Simulation summary

When a FrPbBi(010) slab (Imm2, No. 44) (thickness t = 7.2 Å) is calculated with PBEsol, the ionization energy is 3.4 eV. When a KInGe$_2$O$_6$(001) slab (C2/c, No. 15) (thickness t = 8.2 Å) is calculated with r2SCAN+D3(BJ)-ATM, the ionization energy is 6.0 eV. We ran PBEsol on a LaTlSSe(11-20) slab (R3m, No. 160) (thickness t = 10.7 Å) and found that its ionization energy is 4.1 eV. When a ScCuSnSe$_2$Te(110) slab (Cmcm, No. 63) (thickness t = 11.3 Å) is calculated with PBEsol, the ionization energy is 5.1 eV.